Calculations on Sn on Bi's site in AgBiCr2O8 (I-4) with HSE06 (remark: By its imaginary polar vibration the perfect crystal would distort at 0 K, and these numbers are for the undistorted form) yield a donor level (+/0) above E_v of 1.74 eV and a donor level (+/0) below E_c of 0.80 eV.
With r2SCAN+rVV10 with HSE06 band edges, we obtain for a H monovacancy in C6H6NNaO3S (#14) (reduced coordinates (0.14, 0.08, 0.8), position 4e) (remark: further charges may be stable) an acceptor level (0/-) above E_v of 2.74 eV and an acceptor level (0/-) below E_c of 1.39 eV.